Simulation summary

With r²SCAN, we obtain for Ca2Ag5 in #72 an ε″ (interband, 3 eV) of 3.2 and an ε″ (interband, 5 eV) of 4.0.